First-principles data

trigonal Hf3SnS5Se3 (space group P3m1)
functional: HSE06
computed band-gap energy: 1.2 eV

cubic MnZnSc4Se8 (manganese zinc scandium selenide) (space group F-43m)
functional: B3LYP
computed band-gap energy: 1.6 eV

tetragonal La6FeCoSn2 intermetallic (space group I4mm), -3% [100] uniaxial strain, lateral dimensions fixed
functional: r2SCAN
computed band-gap energy: 0.0 eV

tetragonal Ru2Ir9Co intermetallic (space group P4/mmm), (001) biaxial strain, ε∥ = +2.4%, ε⊥ = 0
functional: MS1
computed band-gap energy: 0.0 eV